According to r2SCAN+rVV10, Cs2Dy2US6 (C2/m) has a nearest neighbours (U–S) of 2.71 Å, a nearest neighbours (Dy–S) of 2.74 Å and a nearest neighbours (Cs–S) of 3.49 Å. According to DFT (r2SCAN), V4Rh5In (P4/mmm) has a field gradient Vzz (In) of -4.86 ×10²¹ V/m², a field gradient's asymmetry (In) of 0.00, a quadrupole coupling size (In) of 90.8 MHz and a highest NQR line (In) of 15.1 MHz. At the DFT (r2SCAN) level, WPd6Zn (P4/mmm) shows a reflectance (450 nm) of 66 %, a reflectance (550 nm) of 64 %, a reflectance (633 nm) of 62 % and a reflectance (650 nm) of 62 %. At the DFT (r2SCAN) level, VMo (Imma) shows a wavelength (dip in reflectance) of 400 nm and a reflectance (dip in reflectance) of 54 %.